NiAgZn2 [#123] | DFT-r2SCAN | elastic shear modulus 39.7 GPa | E-modulus 108 GPa | lateral contraction ratio ν 0.36 | density ρ 9.09 g/cm³ | modulus of hydrostatic compression 127 GPa | A^U 3.4